* Ba$_{2}$Au$_{4}$Sn$_{3}$Sb [C222]: r²SCAN density of states within about 0.4 eV of the Fermi level 0.425 states/eV per atom
* Ti$_{6}$PtAu [Pm-3], neutral V$_{Au}$, 32-atom cell, from the pure elements: GGA-PBEsol formation energy 4.44 eV
* ordered In$_{0.25}$Ga$_{0.75}$As$_{0.25}$Sb$_{0.75}$ [R3m]: r2SCAN+D3(BJ)-ATM density of states within about 0.2 eV of the Fermi level 0.041 states/eV per atom
* Cs$_{2}$CuAuBr$_{6}$(100) surface [I4/mmm], 7.5 Å film: GGA-PBEsol electron affinity 5.01 eV
* ordered Cs$_{2.5}$K$_{0.5}$Bi [P-6m2], neutral V$_{Cs}$ (next to 4 Bi and 7 Cs), 32-atom cell: r²SCAN mean outward shift of the defect site's first shell of neighbours -0.184 Å, largest shift of a host atom 1.234 Å
* In$_{2}$AlNP$_{2}$(010) surface [Imm2], 7.9 Å film: LDA (remark: doubtful: the gap is so narrow that the bands may be crossed or inverted) theoretical smallest direct gap 0.139 eV
* AgNCO [P2$_{1}$/m], Ge$_{N}$, 1 in 8: r2SCAN+D3(BJ) lattice constant a 3.297 Å, lattice constant b 6.642 Å, lattice constant c 5.569 Å, mean distance from the doped site to its nearest neighbour 1.892 Å, change in volume per atom 7.430 %
* Ba$_{3}$Au$_{4}$Cu$_{2}$ [C2/m], Li$_{Cu}$, 1 in 6: HSE12s density of states within about 0.4 eV of the Fermi level 0.368 states/eV per atom
* Cu$_{2}$Al(001) surface [I4$_{1}$/amd], 22.2 Å film: HSE06 (remark: doubtful: it includes the strain energy of another functional's geometry) surface energy 1.47 J/m2
* Ba3Zr2TiO9 [P-3m1], Gd substituting for Ba (site 2 of 2), 1 in 9: GGA-PBEsol (remark: doubtful) net spin moment of the cell 6.288 μB, largest spin moment on one atom 6.748 μB
* Sc$_{2}$MnTiO$_{6}$ [R3], substitutional vanadium on the Ti site, 1 in 4: r²SCAN lattice constant a 5.243 Å, lattice constant c 14.07 Å, mean distance from the doped site to its 6 nearest neighbours 1.977 Å, change in volume per atom -0.593 %
* RbCaCl$_{3}$ [P4/mbm]: r²SCAN theoretical band gap 5.98 eV